Calculated properties

crystal, case, theory, remark, result
interfacial diffusion of F at the W(110)/TiN(111) coincidence interface with N-terminated TiN, "14:13 lattice match, 0.8° rotation, strains of 0.8% and -2.2% in TiN", RPBE, "the same calculation in r2SCAN missed its lab check; an idealized interface; metastable, as the host can rebuild around the defect", migration barrier of the interstitial F (along [-111]) 1.72 eV; migration barrier of the interstitial F (along [1-12]) 1.72 eV
F diffusion along the Σ11 (332)[1-10] symmetric tilt grain boundary in bcc Mo, -, RPBE, the same calculation in r2SCAN missed its lab check, migration barrier of the interstitial F (along [1-10]) 1.89 eV; migration barrier of the interstitial F (along [11-3]) 0.90 eV